{"formula": "Au1 Ir1 Se2", "sg": "R-3m", "xc": "r2SCAN", "calculated energy gap [eV]": 0.83}
{"formula": "Al2TaNbO8", "sg": "Immm", "xc": "r2SCAN", "calculated energy gap [eV]": 2.08}
{"formula": "BaPt2In", "sg": "R-3m", "xc": "HSEsol+SOC", "calculated energy gap [eV]": 0.00}
{"formula": "Hf1 O3 Sr1", "sg": "Cmcm", "case": "under biaxial strain of -1.5% in the (001) plane", "xc": "optB86b-vdW", "calculated energy gap [eV]": 3.11, "measured": "unstrained Hf1 O3 Sr1 (cubic perovskite, Pm-3m): band gap 6.1 eV"}
{"formula": "Co1 Nb2", "sg": "I4/mcm", "xc": "LDA", "calculated energy gap [eV]": 0.00}
{"formula": "rhombohedral WS2", "xc": "HSE06", "calculated energy gap [eV]": 1.60, "measured": "optical gap 2.07 eV (3R)"}
{"formula": "C1 Cu1 Mo2", "sg": "P6_3/mmc", "case": "same cell size and shape as Nb2CuC", "xc": "WC", "calculated energy gap [eV]": 0.00}
{"formula": "TaSe2F", "sg": "Imma", "xc": "HSE06", "calculated energy gap [eV]": 0.00}
{"formula": "Eu1 H1 O1", "sg": "R-3m", "case": "(0001) in-plane biaxial strain of -4.5%, no out-of-plane cell relaxation", "xc": "HSE06", "calculated energy gap [eV]": 2.80}
{"formula": "Cs2RuBr6", "sg": "Fm-3m", "xc": "PBEsol", "calculated energy gap [eV]": 0.00}
{"formula": "Hf2Ta2C3", "sg": "I4/mmm", "xc": "r2SCAN+SOC", "calculated energy gap [eV]": 0.00}
{"formula": "Ag2 Au1 S4 Ti1 Tl1", "sg": "P-42m", "xc": "LDA (VWN)", "calculated energy gap [eV]": 1.08}
{"formula": "Cd2 Mg3 S6 Zn1", "sg": "P-4m2", "xc": "r2SCAN", "calculated energy gap [eV]": 2.77}
{"formula": "C1 N1 Ti1 V1", "sg": "R3m", "xc": "r2SCAN+rVV10", "calculated energy gap [eV]": 0.00}
{"formula": "BaBi2ZrO6", "sg": "R-3", "xc": "HSE06", "calculated energy gap [eV]": 3.90}
{"formula": "Co1 Ni4 Ru3", "sg": "P4/mmm", "case": "same cell size and shape as CoPt3Ni4", "xc": "PBEsol+SOC", "calculated energy gap [eV]": 0.00}
{"formula": "In2 N3 Sc1", "sg": "P3m1", "case": "under biaxial strain of -2% in the (0001) plane", "xc": "DD-RSH-CAM", "calculated energy gap [eV]": 1.64}
{"formula": "Al4AsSb3", "sg": "P-4m2", "case": "-2% uniaxial strain along [100]", "xc": "RS-DDH", "calculated energy gap [eV]": 1.28}
{"formula": "Cd1 O4 Rb2 Zr1", "sg": "I-4", "case": "same cell size and shape as K2CdZrO4", "xc": "optB86b-vdW", "calculated energy gap [eV]": 2.91}
{"formula": "Hg1 Mg1 Pb1 Sn1 Te4", "sg": "P2/m", "xc": "LDA", "calculated energy gap [eV]": 0.00}
{"formula": "SiSSe", "sg": "C2/m", "case": "at 2 GPa", "xc": "LDA", "calculated energy gap [eV]": 1.82}
{"formula": "stannite Cu2CdGeSe4", "sg": "I-42m", "xc": "BEEF-vdW", "calculated energy gap [eV]": 0.00, "measured": "band gap 1.2 eV (α, stannite type)"}
{"formula": "Cd2 Pb1 Pt1 Sr1", "sg": "I4mm", "case": "same cell size and shape as SrMg2PtPb", "xc": "HSE06", "calculated energy gap [eV]": 0.00}
{"formula": "In3 Zr1", "sg": "I4/mmm", "case": "under biaxial strain of +1.2% in the (001) plane", "xc": "LDA", "calculated energy gap [eV]": 0.00}
{"formula": "As2 Ga4 In1 P3", "sg": "R3m", "case": "uniaxial strain ∥ [11-20]: +1%", "xc": "PBEsol", "calculated energy gap [eV]": 0.65}
{"formula": "Co1 I1 Te1", "sg": "Pmmn", "xc": "HSE06", "calculated energy gap [eV]": 0.00}
{"formula": "VRh2Ga", "sg": "P4/mmm", "xc": "HISS", "calculated energy gap [eV]": 0.00}
{"formula": "C1 N3 Nb2 V2", "sg": "Pm", "xc": "PBEsol", "calculated energy gap [eV]": 0.00}
{"formula": "rhombohedral KNbO3", "sg": "R3m", "case": "under biaxial strain of +2% in the (11-20) plane", "xc": "QSGW", "calculated energy gap [eV]": 4.93}
{"formula": "Cu1 Mg2 Sc2", "sg": "I4/mmm", "xc": "HSE06", "calculated energy gap [eV]": 0.00}
{"formula": "Cu1 Hf1 Sc1", "sg": "P4/nmm", "xc": "LDA", "calculated energy gap [eV]": 0.00}
{"formula": "P3 Pb1 Sb1 Sn2 Zn1", "sg": "P1", "case": "under biaxial strain of -1% in the (100) plane", "xc": "SOGGA11-X", "calculated energy gap [eV]": 1.87}